Calculated properties

crystal; symmetry; system; measured; method; E_vac − EF [eV]
intermetallic TiMo3 (114) surface; Immm, orthorhombic; -; -; DFT (r2SCAN); 4.12
NbN (niobium nitride); P-62m, hexagonal; (10-11) surface; NbN (phase not stated): work function = 3.92 eV; DFT (r2SCAN); 3.91
intermetallic BaCuSn2 (131) surface; Cmcm, orthorhombic; -; -; DFT (LDA); 3.61
BiSc3Te2; R-3m; (01-18) surface; -; r²SCAN+rVV10; 3.44